Simulation summary

Q: What does LAK on r²SCAN geometries give for an O atom (bonded to 3 Ga at 1.80 to 1.95 Å) in amorphous Ga-Zn mixed oxide with a molar Ga-to-Zn ratio of 5:1 (quenched structure 7, no defects) (remark: such values missed their lab check; a learned potential made the glass)?
A: The nuclear quadrupole coupling constant C_Q of ¹⁷O is 4.78 MHz.

Task: estimate the DFT (r2SCAN) result for an O atom (bonded to 2 In and 2 Zn; 3.61 Å from the defect) at an O vacancy holding one H (charge +1; as H on metal; the missing O was bonded to 2 In and 2 Zn; nearest metals Zn at 1.7 Å, In at 2.0 Å, In at 2.6 Å, Zn at 2.8 Å and Zn at 3.0 Å) in a-InGaZnO (In:Ga:Zn = 5:1:6) (remark: such values missed their lab check; a learned potential made the glass).
Answer: nuclear quadrupole coupling constant C_Q of ¹⁷O 1.95 MHz and η (EFG) 0.38

Task: estimate the DFT (r2SCAN) result for an O atom (bonded to 1 In and 2 Ga; 3.67 Å from the defect) at an O vacancy holding one H (charge +1; as H on metal; the missing O was bonded to 1 In and 2 Ga; nearest metals Ga at 1.6 Å, In at 2.3 Å, Ga at 2.7 Å, Ga at 2.9 Å and Ga at 3.2 Å) in amorphous In-Ga oxide (In:Ga = 1:5) (remark: such values missed their lab check; a learned potential made the glass; includes a lasting rearrangement of the glass).
Answer: nuclear quadrupole coupling constant C_Q of ¹⁷O 6.68 MHz and η (EFG) 0.46

Task: estimate the HSE06 on r²SCAN geometries result for an O atom (neighbours Zn at 2.01 Å (which has 4 O), In at 2.03 Å (4 O), In at 2.17 Å (6 O), In at 2.23 Å (6 O); 3.92 Å from the defect) at an O vacancy (charge +2; the missing O was bonded to 3 In and 1 Zn; nearest metals In at 2.3 Å, Zn at 2.4 Å, In at 2.7 Å, In at 2.8 Å and In at 3.0 Å) in amorphous In-Zn mixed oxide with a molar In-to-Zn ratio of 2:1 (remark: such values missed their lab check; a learned potential made the glass; includes a lasting rearrangement of the glass).
Answer: nuclear quadrupole coupling constant C_Q of ¹⁷O -3.40 MHz and η (EFG) 0.18